| compound | space group | system | method | remark | result |
|---|---|---|---|---|---|
| (0001) face of ruthenium with 25% of its hcp hollows filled by oxygen in a 2×2 superstructure | - | surface Ru atom (bonded to O and 9 Ru, and to N of the adsorbate; 1.0 Å below the adsorbate-free surface's top heavy atom; one of 2 alike) beside the adsorbed product of the step Hf(NMe2)4 → Hf(NMe2)3* + NMe2*, 0.99 nm⁻² coverage | RPBE ΔSCF on r²SCAN+rVV10 geometries | its lab check passed, but had no case like this; the product may have lower forms | BE(Ru 3d5/2) relative to the Fermi edge with single-line experimental calibration 280.21 eV; E_B(Ru 3d5/2) − E_B(substrate Ru 3d5/2) 0.21 eV |
| diamond cubic Si | - | Pt_i center, charge-neutral | PBEsol (partly with r²SCAN force constants) + T-matrix and Boltzmann transport | the same calculation in r2SCAN missed its lab check; from a small supercell, whose images affect the defect strongly; rough, as an atom is too loosely held to be harmonic; rough, as it relaxed to another structure than r2SCAN's; that move may be an artifact of one k-point; rough, as its distortion may be an artifact of one k-point | phononic thermal conductivity at 300 K with 1 × 10¹⁷ defects per cubic centimeter 130 W/m-K; κ_ph (T = 300 K, n_def = 1 × 10¹⁸ cm⁻³) 119 W/m-K; κ_L at 300 K with 1 × 10¹⁹ defects/cm³ 84.3 W/m-K; lattice thermal conductivity at 300 K for a defect concentration of 1 × 10²⁰ cm⁻³ 35.9 W/m-K |
| Langmuir–Hinshelwood step acac(a) + N2H4(a) → Hacac(a) + NH2NH(a) over Ni(111) | - | Hacac: acetylacetone (enol), acac: acetylacetonate | rev-vdW-DF2 | this method missed its lab check | ΔE‡ from the separately adsorbed reactants 0.46 eV |
| an isolated pair of neutral Ne and Ga atoms | - | lowest electronic state found, relative to the separate atoms | scalar-relativistic MP2 | not checked against measurements | pair potential V(r) at r = 0.15 Å 10393.4 eV; pair potential V(r) at r = 0.2 Å 5948.5 eV; pair potential V(r) at r = 0.25 Å 3801.0 eV; pair potential V(r) at r = 0.3 Å 2513.5 eV; pair potential V(r) at r = 0.35 Å 1694.0 eV; pair potential V(r) at r = 0.4 Å 1177.6 eV |
| H* on Si-terminated CoSi2(111) (* = surface-bound atom) | - | - | r²SCAN+rVV10//rev-vdW-DF2 | the same calculation in rev-vdW-DF2 missed its lab check | reaction energy of formation from gaseous H2 -0.50 eV |
| In-Ga-Zn oxide (amorphous, 2:3:1 metal atomic ratio) | - | In atom (neighbours O at 2.10, 2.12, 2.22, 2.25 and 2.64 Å; H at 1.79 Å; nearest metal Ga at 3.25 Å; 1.79 Å from the defect) at interstitial H (charge -1; as H on metal; nearest metals In at 1.8 Å, Ga at 1.8 Å, Zn at 2.8 Å, Ga at 3.0 Å and In at 3.1 Å) | LAK ΔSCF on r²SCAN geometries | not checked against measurements; a learned potential made the glass; usually not the lowest form at this charge; without the cell's charged background, about 0.2 eV higher per unit of positive charge | In 3d chemical shift in binding energy, referenced to the average of all In sites in the defect-free film -0.06 eV |
| HI(a) → H(a) + I(a) step on a hexagonal MoSi2(10-11) slab terminated by Si | - | - | harmonic transition-state theory on rev-vdW-DF2 | this method missed its lab check on barriers; the surface itself rearranges | log10 of the site-normalized backward rate constant in s⁻¹ at unit coverages, 300 °C -1.3 |
| atomic Cl adsorbed on Mo(110) precovered with 7.1 Cl per nm² | - | 1.12 nm² cell | r²SCAN+rVV10//rev-vdW-DF2 | the same calculation in rev-vdW-DF2 missed its lab check on clean surfaces; the layer rearranges into a higher form than its reference, and a lower one may exist | E_ads (negative if bound) -3.82 eV; change in adsorption energy relative to the clean surface (positive = weaker binding) 0.75 eV |
| an O vacancy near the interface of SiO2 on Si(001) | - | 0.0 Å into the Si from interface 1, total charge 0, reaction: Si-Si + H2O → Si-OH + H-Si | HISS | one path at one site in one model; the bonds that change differ from those named; may include a change elsewhere in the stack; not checked against measurements | formation energy of the initial state from the neutral site and gas-phase H2O 0.06 eV; saddle-point energy relative to the neutral site and H2O at infinite separation 2.29 eV; energy of the reaction-path end point relative to the neutral site and H2O at infinite separation -0.19 eV |
| surface reaction CH2NH2_ads → CH2_ads + NH2_ads on tetragonal WSi2(112), Si termination | - | - | harmonic transition-state theory on RPBE//rev-vdW-DF2 | - | lg(k_fwd/s⁻¹) at 200 °C 2.2; lg(k_fwd/s⁻¹) at 300 °C 4.1; lg(k_fwd/s⁻¹) at 400 °C 5.4 |
| quartz (SiO2) | P3_221, no. 154 | N_O–As_Si complex, charge -1, spin 1/2, about C1 symmetry, nucleus: O with 1 Si at 1.61 Å and 1 As at 1.80 Å, 1.8 Å from the atom with the most spin | DD-PBE0 on HSE06 geometries | this charge is never the stable one | ¹⁷O A_iso -51.8 MHz; ¹⁷O anisotropic hfi parameter (A∥ − a)/2 -4.14 MHz; eQV_zz/h at the ¹⁷O nucleus -7.35 MHz; spin density integrated over the atom's Voronoi cell 0.026 electrons |
| hydroxylated α-Al2O3(0001), with 15.3 bridging OH per nm² | - | reaction O-H* + O-SiH2(NEt2)* → (O)2SiH2* + HNEt2 (later ligand exchange; following O-H* + SiH2(NEt2)2 → O-SiH2(NEt2)* + HNEt2; the grafted Si is bonded to one O of the surface), 1.37 nm² cell | r²SCAN+rVV10 | this method missed its lab check on barriers; a higher saddle may lie on the way | activation energy 0.81 eV; reverse barrier height with respect to the products in their adsorbed state 0.32 eV |
| dissociation of adsorbed SiF4 into adsorbed SiF3 and F on Ir(211) | - | - | harmonic transition-state theory on rev-vdW-DF2 | this method missed its lab check on barriers | lg(k_fwd/s⁻¹) at 200 °C 4.4; lg(k_fwd/s⁻¹) at 300 °C 5.7; lg(k_fwd/s⁻¹) at 400 °C 6.6; log10 of the site-normalized backward rate constant in s⁻¹ at unit coverages, 300 °C 4.1; log10 of the reactive sticking probability at 300 °C -7.3 |
| Al(CH3)2Cl adsorbed on Al-terminated γ-TiAl(110) | - | - | RPBE//rev-vdW-DF2 | the same calculation in rev-vdW-DF2 missed its lab check | E_ads (negative if bound) -0.50 eV; energy of formation from Al(s), CH4(g), HCl(g) and H2(g) -0.25 eV |
| pyridine adsorbed on bare RuO2(110) | - | molecular adsorbate, areal density 0.85 nm⁻² | r²SCAN+rVV10 | the slab's magnetism is unchecked; the slab's magnetism is probably much exaggerated | E_def(surface) 0.14 eV; distortion energy of the adsorbate, E_dist,ads 0.03 eV; interaction energy between the distorted adsorbate and distorted surface -2.28 eV; non-local van der Waals contribution to the adsorption energy -0.41 eV |
| Ruddlesden-Popper Sr4Ti3O10 with Ti-site Zr substitution (x = 1/2 per formula unit) | - | stress-free, space group C2/m, the ideal Ruddlesden-Popper cell's axes a ≤ b, single domain at 0 K and fixed strain | LDA | the same calculation in r2SCAN+rVV10 missed its lab check | b-axis relative permittivity between −1 and +1 MV/cm 108; induced dielectric polarization P_ind (E ∥ b, 1 MV/cm) 9.44 μC/cm²; b-axis energy storage density (ESD) at 1 MV/cm 4.28 J/cm³ |